Crystal, Space group, System, Method, Result
Pb2InVO6, Pmm2, -, rev-vdW-DF2, longest O bond length in the first coordination shell 2.352 Å
Zr3Nb2O10, C2/m, -1.6% uniaxial deformation along [100], GGA-PBEsol, longest O bond length in the first coordination shell 2.563 Å; average strain perpendicular to the loading direction 0.638 %
brownmillerite Sr2In2O5, -, -, GGA-PBE, longest O bond length in the first coordination shell 2.159 Å
K2Mn2O3, P21/c, -1.5% biaxial strain in the (100) plane, GGA-PBE, longest O bond length in the first coordination shell 2.143 Å; εzz (z normal to the (100) plane) 1.592 %
LaLuTa2O8, C2, -3.6% biaxial strain in the (100) plane, GGA-PBEsol, longest O bond length in the first coordination shell 1.956 Å; εzz (z normal to the (100) plane) 2.899 %
GeSiO4, Imm2, 7.5 GPa, r²SCAN, longest O bond length in the first coordination shell 1.742 Å; (V − V0)/V0 -17.07 %
GeSiN2O, Cm, -2% uniaxial deformation along [100], GGA-PBE, longest O bond length in the first coordination shell 1.777 Å; average strain perpendicular to the loading direction 0.335 %
zirconium orthogermanate (ZrGeO4), Cmmm, +3% uniaxial deformation along [100], GGA-PBEsol, longest O bond length in the first coordination shell 2.123 Å; average strain perpendicular to the loading direction -0.561 %
O'3-NaNiO2, C2/m, -1.2% biaxial strain in the (001) plane, r²SCAN, longest O bond length in the first coordination shell 1.892 Å; εzz (z normal to the (001) plane) 0.769 %
orthorhombic barium metatitanate, -, +1% biaxial strain parallel to (001), LDA, longest O bond length in the first coordination shell 2.109 Å; εzz (z normal to the (001) plane) -0.526 %
HfTi2VO8, Pmmm, -, GGA-PBEsol, longest O bond length in the first coordination shell 2.073 Å
zinc metasilicate (ZnSiO3), Ibam, +0.5% uniaxial deformation along [010], GGA-PBEsol, longest O bond length in the first coordination shell 1.633 Å; average strain perpendicular to the loading direction -0.206 %